Simulation summary

With r2SCAN, we obtain for the (001) surface of VB in Pnma (4.3 Å film) a work function of 4.25 eV.